Crystal & Space group & Case & Functional & Result & measured \\
\hline
TlBiSe$_2$ & R$\bar{3}$m, rhombohedral & gap: HSE06, wavelength: 589, thickness: 500 & r2SCAN with independent particles and HSE06's gap, at 589 nm & refractive index at 589 nm 5.15; optical birefringence at 589 nm 0.327 & - \\
BSCl & P2$_1$/c, monoclinic & - & HSE06 & theoretical direct band gap 5.05 eV & - \\
YScS$_3$ & Pnma, orthorhombic & temperature: 300 & Boltzmann equation in r2SCAN & isotropic average of the lattice thermal conductivity at 300 K at the r2SCAN level 2.1 W/(m K); 300 K lattice thermal conductivity (LTC) in the lowest-κ direction from r2SCAN Boltzmann transport calculations 1.89 W/(m K); max/min LTC anisotropy at 300 K (DFT-r2SCAN + BTE) 1.21; mean phonon Γ/ω at 300 K (r2SCAN BTE) 2.4 %; coherence fraction κ$_C$/(κ$_P$ + κ$_C$) at 300 K from r2SCAN BTE calculations 17 % & - \\
Ac2Cu & P-3m1 & - & PBE & magnetic moment per atom 0.0 Bohr magnetons per atom & - \\
TlSbS$_2$ & P2/c, monoclinic & - & r2SCAN+rVV10 & crystallographic density D$_x$ 6.04 g/cm^3; E$_{coh}$ 3.22 eV/atom & TlSbS2 (weissbergite, P-1): density = 5.79 g/cm³ \\
YbNiH2F & P4/mmm & - & a learned potential, which relaxed it where DFT didn't & MLIP equilibrium volume V$_0$ 10.52 Å³ per atom; MLIP formation energy of the MLIP-relaxed structure -1.076 eV/atom; MLIP hull distance at the MLIP-optimized geometry 369 meV/atom & - \\
Lu5Re2C7 & Cmmm & - & PBEsol, quasi-harmonic to first order & average α$_L$ (PBEsol, 300–1000 K) 7.0 10⁻⁶/K; average linear thermal expansion coefficient at 300 K (PBEsol) 6.1 10⁻⁶/K; GGA-PBEsol mean Grüneisen coefficient at 300 K 1.32; α$_V$ B$_T$ (300 K, PBEsol) 3.21 MPa/K & - \\
CeOsPN & P4/nmm, tetragonal & - & PBEsol & phonon contribution to the resistivity at T = 300 K along the best-conducting axis 19.53 uOhm cm; maximum-to-minimum directional resistivity ratio 85.32; resistivity due to phonon scattering at 77 K, calculated with Ziman's formula 4.71 uOhm cm; phonon-limited temperature coefficient of resistivity α (300 K) 0.374 % per K; Drude transport lifetime τ$_{tr}$ at T = 300 K 23.1 fs; plasma frequency (PBEsol) 2.70 eV & - \\